* low-cristobalite SiO2(101) carrying 4.9 single (Q³) SiOH groups per 100 Å², reaction O-WF3(OH)2* + H2O → O-WF2(OH)3* + HF (co-reactant's ligand exchange; following O-H* + WF6 → O-WF5* + HF and then O-WF5* + H2O → O-WF4(OH)* + HF and then O-WF4(OH)* + H2O → O-WF3(OH)2* + HF; the grafted W is bonded to one O of the surface), simulation cell of area 1.63 nm²: transition-state theory on rev-vdW-DF2//r²SCAN+rVV10 (remark: r2SCAN+rVV10 missed its lab check on barriers; a higher saddle may lie on the way; the products lie above the transition state) decadic logarithm of the rate of passage over the barrier (s⁻¹ per empty site) starting from gas at 1 Torr and 100 °C -2.3, decadic logarithm of the rate of passage over the barrier (s⁻¹ per empty site) starting from gas at 1 Torr and 200 °C -1.5, decadic logarithm of the rate of passage over the barrier (s⁻¹ per empty site) starting from gas at 1 Torr and 300 °C -1.0, decadic logarithm of the rate of passage over the barrier (s⁻¹ per empty site) starting from gas at 1 Torr and 400 °C -0.6, common logarithm of the rate coefficient in s⁻¹ for reaction from the adsorbed state at T = 100 °C -1.4, common logarithm of the rate coefficient in s⁻¹ for reaction from the adsorbed state at T = 200 °C 1.4